{"formula": "Sr6Cu3N5", "sg": "P42mc", "case": "C_i", "xc": "DFT (r2SCAN)", "remark": "may include the filling of a band", "binding energy of a single interstitial C atom [eV]": -0.81}
{"formula": "ScHf3N2", "sg": "P-3m1", "case": "C_i", "xc": "DFT (r2SCAN)", "binding energy of a single interstitial C atom [eV]": 2.01, "relaxation volume of one C interstitial [Å³]": 0.6, "net spin moment change of the simulation cell after inserting one carbon atom [μB]": 0.00}
{"formula": "LaPd2Al10", "sg": "Fmmm", "case": "C_i", "xc": "DFT (r2SCAN)", "binding energy of a single interstitial C atom [eV]": -0.35, "relaxation volume of one C interstitial [Å³]": 4.7, "net spin moment change of the simulation cell after inserting one carbon atom [μB]": 0.00}
{"formula": "wurtzite indium monophosphide", "sg": "P63mc", "case": "C_i", "xc": "r²SCAN+rVV10", "binding energy of a single interstitial C atom [eV]": -4.47, "relaxation volume of one C interstitial [Å³]": 15.3, "net spin moment change of the simulation cell after inserting one carbon atom [μB]": 2}
{"formula": "Y2Ru2O7", "sg": "Fd-3m", "case": "interstitial C", "xc": "DFT (r2SCAN)", "binding energy of a single interstitial C atom [eV]": -2.87, "relaxation volume of one C interstitial [Å³]": 11.2, "net spin moment change of the simulation cell after inserting one carbon atom [μB]": 2}
{"formula": "ordered NiGe0.25Si0.75", "sg": "P21/m", "case": "C_i", "xc": "DFT (r2SCAN)", "binding energy of a single interstitial C atom [eV]": -2.92, "relaxation volume of one C interstitial [Å³]": 9.3, "net spin moment change of the simulation cell after inserting one carbon atom [μB]": 0.00}
{"formula": "Ni3Si2", "sg": "Cmcm", "case": "C_i", "xc": "DFT (r2SCAN)", "binding energy of a single interstitial C atom [eV]": -2.58, "relaxation volume of one C interstitial [Å³]": 9.1, "net spin moment change of the simulation cell after inserting one carbon atom [μB]": 0.00}
{"formula": "ZrAl4C4", "sg": "P-3m1", "case": "C_i", "xc": "DFT (r2SCAN)", "binding energy of a single interstitial C atom [eV]": -2.53, "relaxation volume of one C interstitial [Å³]": 11.8, "net spin moment change of the simulation cell after inserting one carbon atom [μB]": 0.00}
{"formula": "Hf3ZrN", "sg": "Cm", "case": "C_i", "xc": "DFT (r2SCAN)", "binding energy of a single interstitial C atom [eV]": 1.68, "relaxation volume of one C interstitial [Å³]": 3.2, "net spin moment change of the simulation cell after inserting one carbon atom [μB]": 0.00}
{"formula": "ordered Ge0.1875Si0.8125", "sg": "P1", "case": "C_i", "xc": "DFT (r2SCAN)", "binding energy of a single interstitial C atom [eV]": -3.31, "relaxation volume of one C interstitial [Å³]": 8.0, "net spin moment change of the simulation cell after inserting one carbon atom [μB]": 0.00}
{"formula": "Ti5VC6", "sg": "C2/m", "case": "C_i", "xc": "DFT (r2SCAN)", "binding energy of a single interstitial C atom [eV]": -2.91, "relaxation volume of one C interstitial [Å³]": 7.5, "net spin moment change of the simulation cell after inserting one carbon atom [μB]": 0.00}
{"formula": "L12 Ni3Ge", "case": "C_i", "xc": "DFT (r2SCAN)", "binding energy of a single interstitial C atom [eV]": -1.12, "relaxation volume of one C interstitial [Å³]": 9.0, "net spin moment change of the simulation cell after inserting one carbon atom [μB]": -1.53}
{"formula": "Mn3CoSi4", "sg": "R3", "case": "C_i", "xc": "DFT (r2SCAN)", "binding energy of a single interstitial C atom [eV]": -3.01, "relaxation volume of one C interstitial [Å³]": 0.8, "net spin moment change of the simulation cell after inserting one carbon atom [μB]": -4.61}
{"formula": "Hf5CN4", "sg": "R-3m", "case": "interstitial C", "xc": "DFT (r2SCAN)", "remark": "with one N atom pushed out of its site", "binding energy of a single interstitial C atom [eV]": -3.77, "relaxation volume of one C interstitial [Å³]": 11.7}